rutile germanium(IV) oxide [P4_2/mnm], K_{i}, best-case growth conditions for incorporation, μ_K = -2.24 eV with the elemental standard state as zero by r²SCAN with HSE06 band edges (remark: a lower state may be missing; not checked against measurements) => defect formation energy ΔHD,q (q = +1, EF = EV) 6.75 eV, defect formation energy at mid-gap 8.63 eV
reaction Al(CH3)3* → Al(CH3)2* + CH3* on Al-terminated θ-CuAl2(001) precovered with 2.2 Me-amd per nm², 1.83 nm² cell, Me-amd: N,N'-dimethylacetamidinate by harmonic transition-state theory on rev-vdW-DF2 (remark: this method missed its lab check on clean surfaces' barriers; the layer has a lower arrangement that the search missed) => log10 kf(200 °C) in s⁻¹ 6.8, log10 kf(300 °C) in s⁻¹ 7.6, log10 kf(400 °C) in s⁻¹ 8.1, log10 kb (s⁻¹ per site, unit coverages) at 300 °C 5.7, common logarithm of the reaction probability per surface collision from the gas phase at 300 °C, layer blocking not included -0.6
amorphous In-Ga oxide (In:Ga = 1:2), O atom (neighbours Ga at 1.81 Å (which has 4 O), In at 2.08 Å (5 O), In at 2.26 Å (5 O); 2.54 Å from the defect) at an O vacancy (charge 0; the missing O was bonded to 2 In and 1 Ga; nearest metals Ga at 1.5 Å, In at 1.8 Å, In at 2.3 Å, Ga at 3.4 Å and Ga at 3.4 Å), 1 eV broadening, energy scale calibrated to ZnO's measured peak by r²SCAN with half a core hole (remark: such values missed their lab check; a learned potential made the glass) => rising-edge energy at 0.25 Mb in the O K-edge absorption spectrum 530.79 eV, center of gravity of the O K-edge absorption from 528 to 548 eV 538.35 eV, position of the 1st of 5 absorption peaks at the O K edge 531.7 eV, absorption peak position E_peak at the O K edge (peak 2 of 5) 534.4 eV, O K-edge photoabsorption peak location (no. 3 of 5) 536.6 eV, position of the 4th of 5 absorption peaks at the O K edge 540.6 eV
β-trisilicon tetranitride, (Hf_{Si} + Si_{N}) complex, charge 0, spin 1/2, on the N site with 3 Si at a mean 1.74 Å, about C1 symmetry, nucleus: Si with 4 N at 1.71 to 1.73 Å, 5.14 Å from the atom with the most spin by r²SCAN on HSE06 geometries => net spin within the atom's Voronoi cell 0.005 electrons